Simulation summary

r2SCAN predicts that CaYAgSe3 (P2_1/m, #11) has a nearest neighbours (Ag–Se) of 2.63 Å, a nearest neighbours (Y–Se) of 2.87 Å and a nearest neighbours (Ca–Se) of 3.02 Å.
r2SCAN gives Y5Ga2Sb (I4/mcm, #140) a nearest neighbours (Y–Ga) of 2.92 Å and a nearest neighbours (Y–Sb) of 3.25 Å.
r2SCAN predicts that Pd5AuP2 (Immm, #71) has a nearest neighbours (Pd–P) of 2.31 Å and a nearest neighbours (Pd–Au) of 2.89 Å.
r2SCAN predicts that MgRh3Al2 (P4/mmm, #123) has a nearest neighbours (Rh–Al) of 2.54 Å and a nearest neighbours (Mg–Rh) of 2.68 Å.
r2SCAN+U gives TlCu4F7 (Immm, #71) a nearest neighbours (Cu–F) of 1.91 Å and a nearest neighbours (Tl–F) of 2.91 Å.
r2SCAN+rVV10 gives Cs2KMg2Br7 (I4/mmm, #139) a nearest neighbours (Mg–Br) of 2.63 Å, a nearest neighbours (Cs–Br) of 3.60 Å and a nearest neighbours (K–Br) of 3.67 Å.
r2SCAN gives ScTi2AlC (P4/mmm, #123) a nearest neighbours (Ti–C) of 2.10 Å, a nearest neighbours (Sc–C) of 2.20 Å and a nearest neighbours (Sc–Al) of 2.98 Å.
r2SCAN gives Y3Co2Sn7 (Cmmm, #65) a nearest neighbours (Co–Sn) of 2.43 Å and a nearest neighbours (Y–Sn) of 3.19 Å.